According to HSE06 on r²SCAN geometries, a Zn atom (bonded to 4 O; 3.54 Å from the defect) at an O vacancy (charge +2; the missing O was bonded to 4 Zn; nearest metals Zn at 2.1 Å, Zn at 2.3 Å, Zn at 2.3 Å, Zn at 2.4 Å and Zn at 2.9 Å) in amorphous ternary oxide containing gallium and zinc in a mole ratio of 1 to 5 (remark: such values missed their lab check; a learned potential made the glass; the sign means little, as η is near 1) has a quadrupole coupling C_Q of ⁶⁷Zn of -27.6 MHz.

According to r2SCAN meta-GGA, a Zn atom (bonded to 4 O; 3.95 Å from the defect) at an O vacancy holding one H (charge +1; as H on metal; the missing O was bonded to 4 Zn; nearest metals Zn at 1.7 Å, Zn at 2.0 Å, Zn at 2.4 Å, Zn at 2.6 Å and Zn at 3.4 Å) in amorphous ternary oxide containing indium and zinc in a mole ratio of 1 to 3 (remark: such values missed their lab check; a learned potential made the glass; includes a lasting rearrangement of the glass) has a quadrupole coupling C_Q of ⁶⁷Zn of -23.6 MHz and a field-gradient asymmetry η of 0.08.

At the r2SCAN meta-GGA level, a Zn atom (bonded to 4 O at 1.88 to 2.01 Å) in amorphous 5:1:6 indium-gallium-zinc oxide (non-defective cell, melt-quench realization 4) (remark: such values missed their lab check; a learned potential made the glass) shows a quadrupole coupling C_Q of ⁶⁷Zn of 17.0 MHz and a field-gradient asymmetry η of 0.36.

According to LAK on r²SCAN geometries, a Zn atom (with a share of the trapped electrons; neighbours O at 1.99, 2.00 and 2.04 Å; nearest metal Zn at 2.35 Å; 2.98 Å from the defect) at an O vacancy holding one H (charge -1; as H on metal; the missing O was bonded to 1 In, 2 Ga and 1 Zn; nearest metals Ga at 1.9 Å, Ga at 2.2 Å, In at 2.3 Å, Ga at 2.9 Å and Zn at 3.0 Å) in amorphous InGaZnO4 of low density (4.75 g/cm³) (remark: such values missed their lab check; a learned potential made the glass; metals trap two of the electrons, and in HSE06 such forms are almost never as stable as charge +1) has a quadrupole coupling C_Q of ⁶⁷Zn of 13.9 MHz and a field-gradient asymmetry η of 0.84.

According to LAK on r²SCAN geometries, a Zn atom (bonded to 4 O; 3.72 Å from the defect) at interstitial H (charge -1; as a hydroxyl; nearest metals Zn at 2.4 Å, Zn at 2.5 Å, Zn at 2.6 Å, In at 2.8 Å and Zn at 3.1 Å) in amorphous In-Ga-Zn oxide (In:Ga:Zn = 1:1:2) (remark: such values missed their lab check; a learned potential made the glass; it may ionize in a larger cell; metals trap two of the electrons, and in HSE06 such forms are almost never as stable as charge +1) has a quadrupole coupling C_Q of ⁶⁷Zn of -13.8 MHz.

According to LAK on r²SCAN geometries, a Zn atom (bonded to 5 O; 3.47 Å from the defect) at interstitial H (charge -1; as H on metal; nearest metals Zn at 1.7 Å, Zn at 1.7 Å, Ga at 2.6 Å, Zn at 2.7 Å and Ga at 3.0 Å) in amorphous 1:3:6 indium-gallium-zinc oxide (remark: such values missed their lab check; a learned potential made the glass; usually not the lowest form at this charge) has a quadrupole coupling C_Q of ⁶⁷Zn of -19.9 MHz.

At the r²SCAN with semicore states level, a Zn atom (bonded to 4 O at 1.96 to 2.03 Å) in amorphous 1:1:4 indium-gallium-zinc oxide (non-defective cell, melt-quench realization 3) (remark: such values missed their lab check; a learned potential made the glass) shows a quadrupole coupling C_Q of ⁶⁷Zn of 18.9 MHz.

According to LAK on r²SCAN geometries, a Zn atom (bonded to 4 O at 1.95 to 2.08 Å) in amorphous 3:1:2 indium-gallium-zinc oxide (non-defective cell, melt-quench realization 7) (remark: such values missed their lab check; a learned potential made the glass; the sign means little, as η is near 1) has a quadrupole coupling C_Q of ⁶⁷Zn of -12.1 MHz.

According to r2SCAN meta-GGA, a Zn atom (bonded to 4 O; 3.73 Å from the defect) at interstitial H (charge +1; as a hydroxyl; nearest metals Zn at 2.4 Å, Zn at 2.5 Å, Zn at 2.5 Å, Zn at 2.6 Å and Zn at 2.7 Å) in amorphous ternary oxide containing indium and zinc in a mole ratio of 1 to 5 (remark: such values missed their lab check; a learned potential made the glass; includes a lasting rearrangement of the glass) has a quadrupole coupling C_Q of ⁶⁷Zn of 17.8 MHz and a field-gradient asymmetry η of 0.51.

At the HSE06 on r²SCAN geometries level, a Zn atom (bonded to 4 O; 3.87 Å from the defect) at an O vacancy holding one H (charge +1; as H on metal; the missing O was bonded to 2 Ga and 1 Zn; nearest metals Ga at 1.9 Å, Zn at 1.9 Å, Ga at 2.4 Å, Ga at 3.7 Å and Zn at 3.9 Å) in amorphous In-Ga-Zn oxide (In:Ga:Zn = 1:3:2) (remark: such values missed their lab check; a learned potential made the glass) shows a quadrupole coupling C_Q of ⁶⁷Zn of 25.6 MHz.

At the HSE06 on r²SCAN geometries level, a Zn atom (bonded to 4 O; 3.78 Å from the defect) at an O vacancy holding one H (charge -1; as H on metal; the missing O was bonded to 1 In, 2 Ga and 1 Zn; nearest metals Ga at 1.6 Å, In at 1.8 Å, Ga at 2.1 Å, Zn at 2.6 Å and Zn at 3.6 Å) in amorphous 1:2:1 indium-gallium-zinc oxide (remark: such values missed their lab check; a learned potential made the glass; metals trap two of the electrons, and in HSE06 such forms are almost never as stable as charge +1) shows a quadrupole coupling C_Q of ⁶⁷Zn of -23.9 MHz.

According to LAK on r²SCAN geometries, a Zn atom (bonded to 5 O; 2.79 Å from the defect) at an O vacancy holding one H (charge -1; as H on metal; the missing O was bonded to 2 Ga and 1 Zn; nearest metals Zn at 1.7 Å, Ga at 1.8 Å, Ga at 2.6 Å, Zn at 2.9 Å and In at 3.2 Å) in amorphous 2:1:2 indium-gallium-zinc oxide (remark: such values missed their lab check; a learned potential made the glass; it may ionize in a larger cell; metals trap two of the electrons, and in HSE06 such forms are almost never as stable as charge +1; includes a lasting rearrangement of the glass) has a quadrupole coupling C_Q of ⁶⁷Zn of 7.6 MHz.